Calculated properties

formula & space group & system & method & remark & result & experimental value \\
\hline
Fe1 P2 Ru1 & P2$_1$/m, #11 & under biaxial strain of +1% in the (001) plane, other dimensions fixed & PBEsol+DMFT & - & largest local d moment surviving at long times in the paramagnet 0.334 Bohr magnetons; max. d-shell μ$_{inst}$ 1.659 Bohr magnetons; mass enhancement factor 1.457 & - \\
La2Cu2O5 & Pbam & +1.6% biaxial strain in the (100) plane & DFT (r2SCAN) & - & density of states N(E) averaged over approximately E$_F$ ± 0.4 eV 0.237 states/eV per atom; strain energy 3.739 meV/atom; average in-plane stress (tensile positive) 3.032 GPa & - \\
Hg1 Se1 & P3$_2$21, #154 & - & hybrid DFT (HSE06) & - & theoretical minimum direct energy gap 2.064 eV & Hg1 Se1 (F-43m): band gap 0.0 eV (zero-gap material) \\
Au5 Ti3 & P4/mmm, #123 & - & DFT-PBEsol & doubtful: the run may have ended in a false, metastable or unconverged electronic or spin state & density of states N(E) averaged over approximately E$_F$ ± 0.2 eV 0.926 states/eV per atom; maximum site-projected spin moment 0.000 Bohr magnetons & - \\